Calculated properties

When a Hf substitutional (Hf(Fe)) in bcc iron (Im-3m) (doped with 6.25% hafnium) is calculated with PBE, the cell parameter a is 2.889 angstrom, the avg. dopant–NN distance (8 neighbors) is 2.575 angstrom and the relative change in volume per atom is 4.949 %.